Simulation summary

Compound  Space group  System  Method  Result
SnCSi2O8  P3m1  external pressure of 6 GPa  PBEsol  lattice parameter a 5.202 Å; c-axis length 8.599 Å; volumetric mass density 2.595 g/cm³; mean nearest-neighbor separation 1.514 Å; minimum first-shell distance around O 1.353 Å; largest O–ligand distance in the first coordination shell 1.594 Å
Sc3YB2N6  Cm  (100)-plane biaxial strain: -2%  PBEsol  lattice parameter a 12.30 Å; unit-cell edge length b 3.562 Å; c-axis length 7.871 Å; volumetric mass density 3.239 g/cm³; mean nearest-neighbor separation 1.679 Å; minimum first-shell distance around B 1.323 Å
LaCoNi8In2  P4/mbm  -  PBE  lattice parameter a 8.324 Å; c-axis length 4.863 Å
TeSe3  P4/mmm  uniaxial strain ε = +0.8% along [001]  r2SCAN  lattice parameter a 5.772 Å; c-axis length 2.995 Å; volumetric mass density 6.067 g/cm³; mean nearest-neighbor separation 2.886 Å; minimum first-shell distance around Se 2.886 Å; largest Se–ligand distance in the first coordination shell 2.995 Å